Calculated properties

Task: estimate the LDA result for the (100) facet of Ga₂AlSb₃ [#44] (film thickness 4.4 Å).
Answer: ionization energy 5.02 eV

Task: estimate the GGA-PBEsol result for the (100) surface of KLaTiO4 [P4/nmm] (9.5 Å film).
Answer: ionization energy 4.51 eV

Q: What does LDA give for the (010) facet of Zn₂SiO₄ [#55] (film thickness 9.4 Å)?
A: The ionization energy is 5.78 eV.

Q: What does rSCAN give for a 2D form of Ge₂BiSb₃Te₈ [#6] (2L) (remark: doubtful)?
A: The ionization energy is 5.31 eV.